Calculations on Pb6S2TeSe3 (Cm, no. 8) with HSE06 yield a highest phonon frequency at q = 0 for the cell used in the calculation of 197.7 cm^-1 and an enthalpy of mixing ΔH_mix from the P-3m1 end members Pb3STe2 and Pb3SSe2 of 6.379 meV atom⁻¹.

Calculations on HfNbSi2C4 (P3m1) (-1.5% biaxial strain in the (0001) plane) with HSE06 yield a D(E) averaged from about 0.2 eV below to about 0.2 eV above E_F of 0.348 states/eV per atom, a strain energy E_s of 6.617 meV atom⁻¹ and an average in-plane stress (tensile positive) of -5.793 GPa.

Calculations on Hg3S2Se (Cmc2_1, no. 36) with PBEsol (remark: without LO-TO splitting) yield a maximum zone-center phonon frequency (no LO-TO splitting) of 275 cm^-1.

Calculations on indium gallium aluminum antimonide (InGa3AlSb5) (R3m, no. 160) ((0001) in-plane biaxial strain of -2%) with PBEsol yield a strain energy E_s of 8.357 meV atom⁻¹ and an average in-plane stress (tensile positive) of -2.312 GPa.

Calculations on Hf2N (I41/amd) with WC (remark: doubtful: it includes the strain energy of another functional's geometry) yield an energy relative to the P-3m1 phase of 9.44 meV atom⁻¹.

Calculations on Ag5Sn2 intermetallic (P4/mmm, no. 123) with PBEsol yield a calculated energy gap of 0.0 eV.

Calculations on ScPO4 (P21/c) with r2SCAN yield a ρ of 4.195 g/cc, a mean nearest-neighbor separation of 1.736 Å, an a of 5.174 Å, a b-axis lattice constant of 4.453 Å, a cell length c of 5.056 Å and a ∠(a, c) of the conventional cell of 108.0 degrees. Experimentally, ScPO4 (tetragonal, I41/amd) has a density of 3.7 g/cm³.

With PBEsol, we obtain for Ga2Se2Te (I4_1md, no. 109) (-0.5% [001] uniaxial strain) (remark: without LO-TO splitting) a maximum zone-center phonon frequency (no LO-TO splitting) of 283 cm^-1.